DFT results

PBE predicts that a (1 0 0)-oriented surface of PtCuAl4 in I422 (6.1 Å thin film) (remark: doubtful) has a DOS within ~0.2 eV of EF of 0.519 states/eV per atom.
PBEsol gives a (0 1 0)-oriented surface of IrPtSi2 in P21/m (3.6 Å thin film) a mean nearest-neighbor separation of 2.350 Å, a film thickness (nucleus to nucleus) of 2.427 Å and a closest atom–atom distance of 2.340 Å.
PBE gives SnGeSeTe in Pmc21 a calculated VBM–CBM gap of 0.53 eV.
rVV10 gives a (0 0 1)-oriented surface of CrB-type calcium monosilicide (13.5 Å thin film) a vacuum work function of 3.44 eV.
r2SCAN predicts that a (10-10)-cut slab of PtSb (around 11 Å in thickness) has a DOS within ~0.2 eV of EF of 0.429 states/eV per atom.
PET-OMat-S (machine-learned potential) predicts that Hf2ZrC2N in P2/m has an arithmetic mean of the Voigt and Reuss shear moduli of 170.5 GPa, an E_Hill of 412.4 GPa, a highest Γ-point phonon frequency of the simulation cell of 636.1 1/cm, an alloy formation enthalpy from the P2/m parent compounds Hf2ZrN3 and Hf2ZrC3 of -62.75 meV/atom, a Voigt-Reuss-Hill Poisson ratio ν_VRH of 0.209 and a longitudinal wave velocity of the polycrystalline aggregate of 6.543 km s⁻¹.
r2SCAN gives a (1 1 0)-oriented surface of gold (Au) in Im-3m (9.2 Å thin film) (remark: doubtful: it includes the strain energy of another functional's geometry) a surface formation energy of 0.83 J/m^2. Experimentally, Au (Fm-3m) has a mean surface energy of 1.4 J/m² (solid-vapor).
PW91 predicts that MgCu2O3 in Pmmn has a DOS within ~0.4 eV of EF of 0.370 states/eV per atom and a highest spin moment of any atom of 0.002 μ_B. In the lab, it shows an ordered moment of 0.32 μB (for Cu, very low temperature).
r2SCAN gives Sn substituting for Ga in GaAlAsSb in Pmm2 (1 in 8) an energy of substitution of 1.18 eV.
LDA predicts that a (11-20)-oriented surface of Ga3P2As in P3m1 (7.7 Å thin film) has a CBM depth below vacuum of 4.39 eV.
rev-vdW-DF2 gives a (1 1 0)-oriented surface of Si2CGe in I-42d (5.3 Å thin film) (remark: doubtful: it includes the strain energy of another functional's geometry) a surface formation energy of 1.52 J/m^2.
PBE gives a (1 0 0)-oriented surface of SnGeO4 in Cmmm (9.8 Å thin film) a calculated VBM–CBM gap of 0.58 eV.
vdW-DF-C09 predicts that cesium hexafluorohafnate (Cs2HfF6) in P-3m1 has a formation energy of -3.84 eV per atom.
r2SCAN gives a 2D sheet of Ga2SSe a calculated VBM–CBM gap of 2.46 eV.
MACE-MPA-0 (machine-learned potential) predicts that La10Sn6ICl in P-31m has a formation energy of -0.99 eV per atom.
PBEsol gives a (0 1 0)-oriented surface of CoMnP2 in Pmn21 (10.2 Å thin film) (remark: doubtful) a surface formation energy of 3.07 J/m^2.